DFT results

We ran r2SCAN on Rh3CuGa2 (space group P-3m1) and found that its calculated band gap Eg is 0.0 eV.
We ran r2SCAN on W₄IrB₄ (space group C2/m, monoclinic) and found that its calculated band gap Eg is 0.0 eV.
When CsNi₄Rh₄Zn₂As₄ (space group P4/mmm, tetragonal) is calculated with r²SCAN+rVV10, the calculated band gap Eg is 0.0 eV.
We ran HSE06 on orthorhombic SiS₂ (space group Ibam, orthorhombic) and found that its calculated band gap Eg is 3.9 eV.
When SrY4Si3O13 (space group P63) is calculated with HSE06, the calculated band gap Eg is 6.5 eV.
We ran DD-r²SCANH with spin-orbit coupling on MgCd2ZnSe4 (space group I-4) and found that its calculated band gap Eg is 2.6 eV.
We ran HSE06 on LiSr₄BiTe₃ (space group P3̄m1, trigonal) and found that its calculated band gap Eg is 1.2 eV.
When (SF₆)(F₂) (space group P1̄, triclinic) is calculated with HSE06, the calculated band gap Eg is 7.0 eV.
We ran HSE06 on Y₄Mg₃S₉ (space group I4₁/amd, tetragonal) and found that its calculated band gap Eg is 3.0 eV.
We ran r²SCAN+rVV10 on BeReON2H (space group Pm) and found that its calculated band gap Eg is 0.7 eV.
When Dy₁₁Y₅O₂₄ (space group P1, triclinic) is calculated with HSE06 (remark: 4f levels left out), the calculated band gap Eg is 5.5 eV.
We ran HSE06 on Na5WSbSe8 (space group I-4m2) and found that its calculated band gap Eg is 2.0 eV.
We ran HSE06 on PbO₂ (space group P4/nmm, tetragonal) and found that its calculated band gap Eg is 2.0 eV. Experimentally, PbO2 (β, P42/mnm) has an optical gap of 1.7 eV.
When Sr9Y2Bi2Se9 (space group C2/m) is calculated with HSE06, the calculated band gap Eg is 1.6 eV.
We ran HSE06 on BaBiO₃ (space group R3̄, rhombohedral) and found that its calculated band gap Eg is 2.4 eV.
We ran r²SCAN+rVV10 on Cs₂KLi₂SiSe₂ (space group P4̄2m, tetragonal) and found that its calculated band gap Eg is 1.7 eV.
When CsTaO3 (space group Fd-3m) is calculated with r²SCAN+rVV10, the calculated band gap Eg is 3.6 eV.
We ran HSE06 on Ba12Zr9W2O36 (space group Cmmm) and found that its calculated band gap Eg is 4.0 eV.
We ran r2SCAN on Rb2CuCl3 (space group Pnma) and found that its calculated band gap Eg is 2.4 eV.
When Hf₆O₁₁F₂ (space group P1̄, triclinic) is calculated with HSE06, the calculated band gap Eg is 5.9 eV.
We ran r2SCAN on Ca₂₄Sn₃PoO₃₂ (space group Pm3̄m, cubic) and found that its calculated band gap Eg is 3.2 eV.
We ran HSE06 on FeIn₂CrO₆ (space group Ibca, orthorhombic) and found that its calculated band gap Eg is 3.2 eV.
When Mg₃HgBe₄F₁₆ (space group P4̄, tetragonal) is calculated with HSE06, the calculated band gap Eg is 6.2 eV.
When Sr₂Ca₃Si₂N₆ (space group C2/c, monoclinic) is calculated with r2SCAN, the calculated band gap Eg is 2.3 eV.